Calculations on an isolated slab with 6 metal-atom layers built from bulk ferroelectric Pca21 ZrO2 in the (100) orientation (polar axis c, 1×2 cell, bare) with one-shot HSE06 on r2SCAN+rVV10 orbitals and geometries (remark: not checked against measurements) yield a γ_surf (mean of both faces) of 1.4 J/m2, an E − E(bulk monoclinic P21/c) of 429.8 meV per cation and an E_rel of the parent crystal (reference: bulk monoclinic P21/c) of 62.4 meV per cation.

Calculations on an unsupported (111) nanosheet comprising 5 cationic layers of m-HfO2 (P21/c) (with 1 × (O replaced by 2 F) on each face per 49 Å² cell) with r2SCAN on r2SCAN+rVV10 geometries (remark: not checked against measurements) yield a γ_surf (mean of both faces, relative to the crystal and free HF and H2O at 0 K) of 0.7 J/m2, a relative energy (references: monoclinic P21/c bulk, free HF and free H2O, 0 K) of 205.7 meV per cation, a total-energy change per oxygen atom of the bare film replaced by 2 F, with uptake of HF and release of H2O (exothermic if negative) of -2.454 eV and a magnitude of the vacuum-level offset between the two faces of 0.00 eV.

With r2SCAN on r2SCAN+rVV10 geometries, we obtain for an isolated slab with 2 metal-atom layers built from bulk ferroelectric Pca21 Hf0.5Zr0.5O2 in the (111) orientation (polar axis c, Hf and Zr in alternate planes, with 1 × (F⁻ added on the positive face and O replaced by F on the negative face) per 45 Å² cell) (remark: not checked against measurements) a γ_surf (mean of both faces, relative to the crystal and free HF and H2O at 0 K) of 0.8 J/m2, a relative energy (references: monoclinic P21/c bulk, free HF and free H2O, 0 K) of 625.1 meV per cation, an E_rel of the parent crystal (reference: bulk monoclinic P21/c) of 54.6 meV per cation, a reaction energy ΔE_r of the bare film with HF, releasing H2O, per pair of charges placed on the faces (negative if exothermic) of -2.801 eV and a vacuum level step across the film (positive-polarization side minus negative-polarization side) of 0.54 eV.